Calculated properties

HSE06 ΔSCF on r²SCAN geometries predicts that a pair made of a N dopant on a Se site and a H interstitial defect in 2H-WSe₂ in #194 (2H polytype, at the measured lattice, charge 0, atom: W with 1 N at 2.10 Å and 5 Se at 2.53 Å, 2.1 Å from the defect) (remark: such values missed their lab check, which had only other elements) has a change in tungsten 4f binding energy from its perfect-crystal value of 0.12 eV.
HSE06 ΔSCF on r²SCAN geometries gives a pair made of a N dopant on a S site and a H interstitial defect in 2H-WS₂ (2H polytype, at the measured lattice, charge 0, atom: W with 1 N at 2.10 Å and 5 S at 2.40 to 2.41 Å, 2.1 Å from the defect) (remark: such values missed their lab check, which had only other elements) a change in tungsten 4f binding energy from its perfect-crystal value of 0.07 eV.